First-principles data

## alpha-cristobalite SiO2 (101) surface, single silanol coverage 4.9 /nm², reaction O-Cu(acac)* + H2O → O-Cu(OH)* + Hacac (co-reactant's ligand exchange; following O-H* + Cu(acac)2 → O-Cu(acac)* + Hacac; the grafted Cu is bonded to one O of the surface), surface cell area 1.63 nm²
r2SCAN+rVV10 results
remark: the saddle may be that of another motion
ZPE(TS) − ZPE(adsorbed state): -0.05 eV
ΔZPE of the transition state relative to the separated reactants: 0.08 eV